Calculated properties

Ba2NiSn3 (P-62m) | hybrid DFT (HSE06) | calculated band gap 0.0 eV